- (01-11)-oriented intermetallic W2In surface [P-3m1, trigonal]: r²SCAN N2 adsorption energy ΔE_ads in the molecular state from r2SCAN -0.82 eV
- SmNiGa4 [Cmcm], (112) surface: r²SCAN N2 adsorption energy ΔE_ads in the molecular state from r2SCAN -0.62 eV